| compound | space group | theory | result |
|---|---|---|---|
| BaGa$_2$In | Pnma | r²SCAN | electrons per atom (filled shells, Ba 5p) 5.9; band centre from the Fermi level (filled shells, Ba 5p) -13.69 eV; electrons per atom (filled shells, In 5s) 1.1; band centre from the Fermi level (filled shells, In 5s) -5.52 eV; electrons per atom (filled shells, In 5p) 2.1; band centre from the Fermi level (filled shells, In 5p) -2.91 eV |
| Co$_4$YZn | F$\bar{4}$3m | r²SCAN | colour CIELAB (L*) 82; colour CIELAB (a*) 0.00; colour CIELAB (b*) 6; colour CIELAB (C*) 6 |
| Sc$_3$SnTe$_2$ | C2/m | r2SCAN+rVV10 | interband ε2 (0.5 eV) 2.5; interband ε2 (0.75 eV) 5.7; interband ε2 (1 eV) 9.1; interband ε2 (1.25 eV) 12; interband ε2 (1.5 eV) 13; interband ε2 (2 eV) 13 |
| AsCrLaO | P4/nmm | r²SCAN | net magnetic moment 0.00 μB per atom |